Simulation summary

| formula | case | functional | remark | net growth per cycle of copper at a deposition temperature of 100 °C [atoms/nm²] | net growth per cycle of copper at a deposition temperature of 200 °C [atoms/nm²] |
|---|---|---|---|---|---|
| thermal ALD of Cu on Cu(111) from Cu(dmap)2, then NH3 | doses: 10 Pa for 2 s then 100 Pa for 10 s, with 5 s purges, dmap: 1-dimethylamino-2-propoxide | a mean-field microkinetic model on r²SCAN+rVV10//rev-vdW-DF2 (worse than guessing on published processes) | this model missed its lab check; the precursor already loosens a ligand as it lands; the model has no sink for the precursor's carbon, so any that stays limits growth; unlimited, CVD-like growth from an endless supply of gas | 330 | 5500 |